Compound & Space group & System & Method & Remark & Result \\
\hline
α-cristobalite SiO$_2$(101) slab terminated by 4.9 single Si–OH groups per nm² of surface & - & etch step (*O)3SnF + HF(g) → (*O)2SnF2···*OH (HF adding across the Sn-O back bond; Sn in place of the reacting Si atom), lateral cell size: 1.63 nm² & HSE06-D3(BJ)//r2SCAN+rVV10 & not checked against measurements; a lower adsorbed state, with the proton already passed, may exist & E$_{ads}$ of the reactant (negative if bound) -0.47 eV \\
pristine Ru(0001) & - & H2 adsorbed on a full inhibitor layer of (dimethylamino)trimethylsilane (bound by SiMe3(NMe2) → SiC5H14N* + ½ H2; 1.9 per nm²), surface cell area 1.57 nm², p = 10 Pa & transition-state theory on r2SCAN+rVV10 & this method missed its lab check on layers' densities and losses; includes a rearrangement of the surface; the adsorbed molecule has a nearly broken bond & log10 of the equilibrium fractional coverage by the intact molecule at 250 °C, ignoring reactions -7.4 \\
electron-impact cracking of Zr(O)H gas to ZrH⁺ + O + 2e⁻ & - & - & CCSD(T)//ωB97X-D3(BJ) & not checked against measurements; a large triples correction & thermochemical threshold E$_{th}$(0 K) 14.73 eV \\
interstitial molecular N$_2$ in amorphous Ga$_2$O$_3$ & - & site beside a cavity, molecular N$_2$ when q = 0, no metal–N bond at either end, n-type limit with E$_F$ at the CBM, vs. N$_2$ gas & HISS & a learned potential made the glass; not checked against measurements; without dispersion; one site in one model & E^f (q = 0) 1.38 eV \\
cyclo[CH(SiI)CHCHCHCH] adsorbed on Si-terminated PtSi(011) (axes b < a < c) & - & - & rev-vdW-DF2 & this method missed its lab check; some starts fell apart, so it may be short-lived & E$_{form}$ using HI, SiH$_4$, CH$_4$ and H$_2$ gases as references 3.14 eV \\
the gas-phase ion-pair formation e⁻ + Pd(hfac) → Pd⁺ + hfac⁻ + e⁻ & - & hfac: hexafluoroacetylacetonato & B2GP-PLYP-D3(BJ)//ωB97X-D3(BJ) & not checked against measurements & thermochemical threshold E$_{th}$(0 K) 7.24 eV \\
ZnGaInO$_4$ & P2/m & substitutional Mn impurity at the Ga site, ordered cations, spin moment of 3 μB in the +1 charge state and 4 μB in the 0 charge state & DD-r2SCAN + one-dimensional multiphonon theory with HSE06 coupling & other routes probably dominate; such values missed their lab check badly, and real capture can be far faster & direct multiphonon electron capture cross-section at 300 K, charge state +1 1.4e-18 cm² \\
isolated slab with 12 metal-atom layers built from bulk ferroelectric Pca21 ZrO$_2$ in the (100) orientation & - & polar axis [001], no adsorbates & r2SCAN+rVV10 & not checked against measurements & tensile (+) or compressive (−) surface stress along the cell's 5.06 Å axis 0.86 N/m; surface stress component perpendicular to the 5.06 Å axis (positive in tension) 0.78 N/m; surface shear stress magnitude along the 5.06 Å cell vector 5.45 N/m \\
the gas-phase dissociation TiCpMe3⁺ (rearranged) → TiMe3 + Cp⁺ & - & - & ωB97M-V//ωB97X-D3(BJ) & not checked against measurements & reaction energy for dissociation at 0 K 5.70 eV \\
product complex (PC) for HfF$_4$ + HCl → HfClF$_3$ + HF (protolysis, gas phase) & - & calculated as a singlet & ωB97X-D3(BJ) & - & r_H–F (bond formed during the reaction) 0.95 Å; Mayer bond index of the H-F bond that the reaction creates 0.89 \\
H2S adsorbed on hydroxylated wurtzite ZnO(0001), with 5.6 bridging OH per nm² & - & coverage 0.92 per nm², intact & ωB97M-V//r2SCAN+rVV10 & not checked against measurements; the slab has an unscreened polarization field; at best metastable, as a reacted form is lower in r2SCAN+rVV10; a bond of the surface opens & electronic adsorption energy ΔE$_{ads}$, exothermic negative -0.38 eV \\
Sn-doped Si (Fd-3m, 3.9×10²⁰ cm⁻³, 0.781 at.% substitutional Sn) & - & periodic charge-neutral doping, pristine r2SCAN lattice constants, SOC not included & LAK on r2SCAN geometries & not checked against measurements & electron–dopant scattering potential (rms matrix element × cell volume) for states 0.58 Å⁻¹ apart and 0.04 eV from the band edge 10 eV Å³ \\
reaction AlH(CH$_3$)$_2$* + CuI* → AlH(CH$_3$)$_2$I* + Cu* on the Al-terminated θ-CuAl$_2$(001) surface & - & - & optB88-vdW//rev-vdW-DF2 & this method puts whole depositions too far uphill; the surface itself rearranges & surface reaction energy ΔE, each adsorbate in its own cell 0.16 eV \\
non-crystalline Ga-Zn oxide of metal composition Ga:Zn = 1:1 & - & O atom (bonded to 2 Ga and 1 Zn at 1.83 to 2.01 Å), quenched sample no. 2, free of defects & r2SCAN with semicore states & such values missed their lab check; a learned potential made the glass & nuclear quadrupole coupling constant C_Q of ¹⁷O 6.11 MHz \\
Ni5Al3 & Cmmm & off-center O on Al's site, the 2b Al site, with the a axis shorter than b & LAK + defect scattering theory & not checked against measurements & Δρ$_0$,avg/c in the dilute limit 38.1 μΩ cm per at.% \\
amorphous HfO$_2$ with 6.7×10¹⁴ OH/cm² & - & dimethylbis(methylcyclopentadienyl)hafnium adsorbed on a full inhibitor layer of acetic acid (bound by AcOH + OH* → C2H3O2* + H2O; 6.7 per nm²), 1.19 nm² periodic slab model & rev-vdW-DF2//r2SCAN+rVV10 & not checked against measurements; one patch of a glass that a learned potential made & molecular adsorption energy (negative if bound) -0.74 eV \\
(N$_2$)_i in a-InGaO (In:Ga = 1:1) & - & relative to N$_2$ in the gas phase, for E$_F$ at the conduction band minimum & DD-PBE0 & a learned potential made the glass; not checked against measurements; without dispersion & standard deviation of the formation energy across sites adjacent to voids in charge state 0 0.51 eV \\
(0001)-oriented β-Si$_3$N$_4$ with surface concentrations of 6.0 × 10¹⁴ NH$_2$/cm² and 6.0 × 10¹⁴ NH/cm² & - & surface N atom (bonded to Si, and to Mo of the adsorbate; accepting an H bond from N; 0.1 Å below the adsorbate-free surface's top heavy atom) beside the adsorbed product of the step N-H* + MoF6 → N-MoF5* + HF, θ = 0.67 nm⁻² & r2SCAN on r2SCAN+rVV10 geometries & the product may have lower forms; less sure, as electrons probably drifted into a level that the hole pulls down & net Bader charge of the core-ionized nitrogen atom, core-hole charge included -1.25 e \\
missing O atom near the interface of amorphous SiO$_2$ with amorphous InGaZnO$_4$ & - & 3.0 Å deep in a-SiO$_2$ from interface 2, bonded to 2 Si, for E$_F$ at the valence band edge of a-InGaZnO$_4$ and O$_2$ molecules as the reservoir & HISS & one site in one model; not checked against measurements & defect formation energy E$_f$ for q = +1 3.15 eV; defect formation energy E$_f$ for q = 0 6.31 eV \\
adsorbate-free AlN(10$\bar{1}$0) & - & reaction SiH4(g) → SiH3* + H* (dissociative adsorption; SiH3 goes to the N atom and H to the Al atom) at two bonded surface atoms (bare Al and bare N), 1.23 nm² simulation cell & transition-state theory on ωB97M-V//r2SCAN+rVV10 & r2SCAN+rVV10 missed its lab check on barriers & log10(rate/s⁻¹) per free site from the gas at 1 Torr, 1100 °C 4.2; log10(rate/s⁻¹) per free site from the gas at 1 Torr, 1350 °C 4.0; log10(rate/s⁻¹) per free site from the gas at 1 Torr, 1600 °C 4.0; log10 of the rate constant in s⁻¹ from the adsorbed state at 1100 °C 11.6; log10 of the rate constant in s⁻¹ from the adsorbed state at 1350 °C 11.7 \\
gas-phase ion-pair formation e⁻ + Ta(NMe2)4 → Ta(NMe2)3⁺ + NMe2⁻ + e⁻ & - & - & B2GP-PLYP-D3(BJ)//ωB97X-D3(BJ) & not checked against measurements & thermochemical threshold E$_{th}$(0 K) 8.04 eV \\
a-InGaZnO (In:Ga:Zn = 1:1:2) & - & Zn atom (neighbours O at 1.90, 1.99, 2.02 and 2.31 Å; nearest metal Zn at 2.87 Å; 2.35 Å from the defect) at interstitial H (charge 0; as H on metal; nearest metals Zn at 1.7 Å, In at 2.2 Å, Zn at 2.4 Å, Zn at 2.6 Å and Zn at 3.2 Å) & r2SCAN & a learned potential made the glass; the structure isn't a minimum in HSE06; the isotropic part lacks core polarization; this form is never the stable one in HSE06 & zinc-67 isotropic hyperfine constant -8.1 MHz; ⁶⁷Zn hyperfine tensor eigenvalue closest to zero -6.9 MHz; ⁶⁷Zn HFC tensor principal value of intermediate magnitude -8.2 MHz; largest-magnitude ⁶⁷Zn A-tensor principal component -9.3 MHz \\
free-standing Hf$_{0.5}$Zr$_{0.5}$O$_2$ slab (parent phase: monoclinic P21/c, orientation: (111), cation layers: 5) & - & strained +3% along both in-plane axes, Hf and Zr on alternating atomic planes, nothing adsorbed & r2SCAN+rVV10 & not checked against measurements & average bond distance in metal layer 1 counting inward from the surface (mean of top and bottom) 2.103 Å; average bond distance in metal layer 2 counting inward from the surface (mean of top and bottom) 2.147 Å; average bond distance in metal layer 3 counting inward from the surface (mean of top and bottom) 2.147 Å \\
SiClF3 adsorbed on Si-terminated tetragonal MoSi2(112) & - & - & rev-vdW-DF2 & this method missed its lab check on binding energies & free energy of adsorption with harmonic vibrational contributions at 200 °C and 10 Pa 0.88 eV; free energy of adsorption with harmonic vibrational contributions at 300 °C and 10 Pa 1.10 eV; free energy of adsorption with harmonic vibrational contributions at 400 °C and 10 Pa 1.33 eV \\